First-principles data

When H$_{2}$O adsorbed on the clean Nb(110) surface (coverage 0.81 per nm², intact) is calculated with r2SCAN+rVV10 (remark: at best metastable, as a reacted form is lower in r2SCAN+rVV10), the min. d(O–Nb), adsorbate O to surface Nb is 2.44 angstrom and the largest adsorption-induced change in O-H bond length is 0.011 angstrom.